an optimally tuned hybrid with spin-orbit coupling run on Sc3IrO6 (space group R-3) finished: computed band gap = 4.05 eV
r2SCANh run on Zn15SnGe16As8P24 (space group P1) finished: computed band gap = 0.70 eV
r2SCAN+rVV10 run on monoclinic Zr₅Se₈ (space group Cm) finished: computed band gap = 0.00 eV
HSE06 run on tetragonal ordered Mg₀.₂Cd₀.₈Se (space group I4̄) finished: computed band gap = 1.89 eV
HSE06 run on monoclinic ZrSnSe₄ (space group P2/m) finished: computed band gap = 0.23 eV
HSE06 run on tetragonal ordered Ge₀.₅Si₀.₅S₂ (space group I4̄) finished: computed band gap = 3.58 eV
HSE06 run on tetragonal ordered Mg₀.₇₅Zn₀.₂₅Se (space group I4̄2m) finished: computed band gap = 3.29 eV
HSE06 run on orthorhombic GeSbTe₂Se (space group Cmc2₁) finished: computed band gap = 0.00 eV
r2SCAN+rVV10 run on trigonal LaCuI (space group P3̄m1) finished: computed band gap = 0.00 eV
r2SCANh run on hexagonal Zr₂GaN (space group P6₃/mmc) finished: computed band gap = 0.00 eV
evGW0 run on orthorhombic Sr₃Ga₂N₄ (space group Pnna) finished: computed band gap = 3.14 eV
HSE06 run on orthorhombic ordered SbTe₀.₅S₂.₅ (space group Cmcm) finished: computed band gap = 0.68 eV
r2SCAN run on trigonal Hf₁₅Ti₁₆MnAl₁₆ (space group P3̄m1), non-spin-polarized finished: computed band gap = 0.00 eV
r2SCAN run on Hf3NbCo8 (space group R3m) finished: computed band gap = 0.00 eV
HSE06 run on monoclinic Sc₃₁AsO₆₄ (space group Cm) finished: computed band gap = 4.24 eV
HSE06 run on orthorhombic GaAsSe₃ (space group Cmc2₁) finished: computed band gap = 1.52 eV
HSE06 run on rhombohedral CaGa₂O(BO₃)₂ (space group R32) finished: computed band gap = 5.76 eV
DD-r2SCANH with spin-orbit coupling run on ferroelectric LiNbO3 (space group R3c) finished: computed band gap = 5.68 eV; vs lab value: band gap 4.0 eV (approximate)
r2SCAN run on tetragonal Sc₃MgIn₄ (space group P4/mmm) finished: computed band gap = 0.00 eV
r2SCAN run on tetragonal NdNi₂Si₂ (space group I4/mmm) (remark: 4f levels left out) finished: computed band gap = 0.00 eV
HSE06 run on hexagonal SrYSi₄N₇ (space group P6₃mc) finished: computed band gap = 4.20 eV
HSEsol run on rhombohedral MgCdTeSe (space group R3m) finished: computed band gap = 1.78 eV
HSE06 run on two-layer pseudowollastonite (CaSiO₃) (space group C2/c) finished: computed band gap = 6.52 eV
HSE06 run on cubic Y₈Ni₈RuBi₇ (space group F4̄3m) finished: computed band gap = 0.51 eV